DFT results

Compound	Symmetry	System	Functional	Remark	Result
monoclinic HfO2	P21/c	interstitial Au, charge +3, atom: Hf with 7 O at 2.01 to 2.28 Å and 1 Au at 2.64 Å, 2.6 Å from the defect	r2SCAN ΔSCF	such values missed their lab check, which had only other elements; the frozen core may make Hf's shifts 10 to 20% too large	Hf 4f core-level shift (CLS) referenced to the ideal bulk crystal 0.75 eV; initial-state contribution to the Hf 4f core-level shift relative to the perfect crystal 0.82 eV; final-state contribution to the Hf 4f core-level shift relative to the perfect crystal -0.07 eV
ordered Hf₀.₅Zr₀.₅O₂	Pc	Hf-site Au, polar orthorhombic phase, Hf and Zr in alternate (001) planes, charge -1, atom: Hf with 8 O at 2.03 to 2.48 Å, 4.8 Å from the defect	PBEsol ΔSCF on r2SCAN geometries	such values missed their lab check, which had only other elements; the frozen core may make Hf's shifts 10 to 20% too large	Hf 4f core-level shift (CLS) referenced to the ideal bulk crystal -0.14 eV
o-Hf₀.₅Zr₀.₅O₂(100) on a-SiO₂	-	Hf atom (bonded to 6 O at 2.07 to 2.32 Å; 1.9 Å from the defect's centre; 1.4 Å into the orthorhombic Hf0.5Zr0.5O2 from the interface) at an O vacancy (charge 0; 0.4 Å into the orthorhombic Hf0.5Zr0.5O2 from the interface) in a stack	PBEsol ΔSCF on HSE06 geometries	atoms' shifts narrowly missed their lab check; one small model of the interface; the alloy is an ordered stand-in; the frozen core made Hf's shifts 21% too large in test molecules	core-level Hf 4f binding-energy shift (relative to the mean line inside the orthorhombic Hf0.5Zr0.5O2 without the defect) -0.51 eV; initial-state part of the Hf 4f shift (relative to the mean line inside the orthorhombic Hf0.5Zr0.5O2 without the defect) -0.12 eV; Hf 4f final-state shift relative to the mean line of the defect-free orthorhombic Hf₀.₅Zr₀.₅O₂ interior -0.39 eV
amorphous HfO2 on amorphous SiO2	-	Hf atom (bonded to 1 H at 1.80 Å and 5 O at 2.05 to 2.31 Å; bonded to the added H; 1.0 Å into the amorphous HfO2 from the interface) at interstitial H (charge -1; 0.5 Å into the amorphous SiO2 from the interface) in a stack	HSE06 ΔSCF	atoms' shifts narrowly missed their lab check; one small model of the interface; includes a wider rearrangement of the stack; the frozen core made Hf's shifts 21% too large in test molecules	EB − ⟨EB⟩ for Hf 4f (average taken inside the amorphous HfO₂ without the defect) -0.28 eV
amorphous HfO₂ film with TiN(001) top and bottom electrodes and 5.2 × 10¹⁴ cm⁻² of extra oxygen	-	Hf atom (bonded to 7 O at 2.04 to 2.25 Å; 3.4 Å into the amorphous HfO2 from the electrode's outer plane) in a stack	r2SCAN ΔSCF	atoms' shifts narrowly missed their lab check; one small model of the interface; the stack has a lower, rebuilt form; the shift's zero is unsure by a few tenths of an eV; the frozen core made Hf's shifts 21% too large in test molecules	Hf 4f XPS chemical shift referenced to the average binding energy of amorphous HfO₂ sites 3 to 5.5 Å from the metal -0.08 eV
bilayer of a-HfO₂ on top of a-Al₂O₃	-	Hf atom (bonded to 8 O at 2.03 to 2.76 Å; 2.3 Å into the amorphous HfO2 from the interface) in a stack	HSE06 ΔSCF	atoms' shifts narrowly missed their lab check; one small model of the interface; the frozen core made Hf's shifts 21% too large in test molecules	ΔBE(Hf 4f) vs. the amorphous HfO₂ interior mean 0.42 eV
bilayer of a-HfO₂ on top of a-In₃GaZn₂O₈	-	Hf atom (bonded to 5 O at 1.95 to 2.15 Å and 1 F at 2.17 Å; bonded to the added F; 1.5 Å into the amorphous HfO2 from the interface) at an O vacancy with added F (charge +1; 0.6 Å into the amorphous In3GaZn2O8 from the interface) in a stack	r2SCAN ΔSCF on HSE06 geometries	atoms' shifts narrowly missed their lab check; one small model of the interface; includes a wider rearrangement of the stack; the frozen core made Hf's shifts 21% too large in test molecules	defect-induced shift in the Hf 4f binding energy of the same atom 0.40 eV